First-principles data

According to RS-DDH, ScAl2N3 (I-4m2) (-0.75% uniaxial strain along [100]) has a calculated band-gap energy of 3.86 eV.

At the hybrid DFT (HSE06) level, Hg5S3Te2 (Imm2) (on the lattice of Cd5S3Te2) shows a calculated band-gap energy of 0.00 eV.

According to AM05, TiAl2Si (Cmcm) has a calculated band-gap energy of 0.00 eV.

At the B3PW91 level, Zr2GeSiO8 (C2/m, No. 12) shows a calculated band-gap energy of 3.26 eV.